* H elimination from adsorbed SiH4 to adsorbed SiH3 on Si-terminated PtSi(011) (lattice axes b < a < c) carrying 15.8 preadsorbed Si/nm², 1.58 nm² surface supercell: optB88-vdW//rev-vdW-DF2 (remark: the same calculation in rev-vdW-DF2 missed its lab check on clean surfaces' barriers; the surface itself rearranges; the layer rearranges into a lower form than its reference; an adsorbed state may be short-lived; the search may have missed a lower arrangement of the layer) ETS − E(separately adsorbed products) 2.05 eV